Simulation summary

Compound & Symmetry & System & Method & Defect formation energy at mid-gap under the most favorable growth conditions [eV] & Energy to form the interstitial from its elemental reservoir at a mid-gap Fermi level [eV] \\
\hline
Cd₄Se₃S & Pmn2₁ & interstitial lithium & the study of a defect (r²SCAN, against HSE06's band edges) & -0.11 & -1.56 \\